Zn7S6Te in P1, Cl substituting for S (site 5 of 6), 1 in 12 by DFT (r2SCAN) → a-axis length 3.931 Å, lattice parameter b 8.752 Å, c lattice constant 9.576 Å, average distance from the dopant site to its 4 nearest neighbors 2.563 Å, atomic volume change ΔΩ/Ω0 2.653 %
ScRbS2 in R3m by hybrid DFT (HSE06) → calculated E_gap 2.92 eV
Al8Ir2W in Immm, (001) surface plane, 5.5 Å thick by hybrid DFT (HSE06) → workfunction 4.50 eV
Pb4CaTe2Se3 in Cm by DFT-PBEsol → enthalpy of mixing ΔH_mix from the I4/m end members CaPb4Te5 and CaPb4Se5 20.83 meV atom⁻¹